Simulation summary

vdW-DF-cx predicts that Ta-site vanadium in monoclinic Al$_{5}$Zn$_{2}$Ta [No. 12] (sublattice concentration 1/4) (remark: doubtful: it includes the strain energy of another functional's geometry) has a substitution energy E$_{sub}$ of 0.11 eV.
LDA predicts that Zr substituting for Pd (site 3 of 3) in vysotskite (PdS) [P42/m] (1 in 16) (remark: doubtful: it includes the strain energy of another functional's geometry) has a substitution energy E$_{sub}$ of -2.16 eV.
LDA gives Sn$_\text{Ge}$ (next to 2 Ge and 2 Si) in tetragonal SiGe [No. 115] (sublattice concentration 1/32) (remark: doubtful: it includes the strain energy of another functional's geometry) a substitution energy E$_{sub}$ of 0.39 eV.
PBEsol gives Ta$_\text{Mo}$ in monoclinic Mo$_{2}$ZrO$_{8}$ [No. 15] (sublattice concentration 1/8) a substitution energy E$_{sub}$ of -0.36 eV.